Simulation summary

Calculations on a neutral scandium vacancy defect (VSc) (site 1 of 2) in InS₄Sc₈ (space group No. 87) (26-atom simulation cell) with r2SCAN meta-GGA yield a mean radial displacement of the defect's first coordination shell (positive outward) of -0.261 Å and a largest displacement of a host atom of 0.317 Å.
Calculations on a neutral cadmium vacancy defect (VCd) (site 3 of 3) in Cd₆CuInO₈ (space group No. 111) (32-atom simulation cell) with r2SCAN meta-GGA yield a mean radial displacement of the defect's first coordination shell (positive outward) of 0.197 Å and a largest displacement of a host atom of 0.200 Å.
With r2SCAN meta-GGA, we obtain for a neutral In vacancy (next to 12 Cu, 3 Hf and 1 In) in HfCu8In3 (space group P1) (36-atom cell) a mean radial displacement of the defect's first coordination shell (positive outward) of -0.075 Å and a largest displacement of a host atom of 0.624 Å.
With r2SCAN meta-GGA, we obtain for a neutral palladium vacancy defect (VPd) in GaO₂Pd (space group No. 194) (32-atom simulation cell) a mean radial displacement of the defect's first coordination shell (positive outward) of 0.033 Å and a largest displacement of a host atom of 0.047 Å.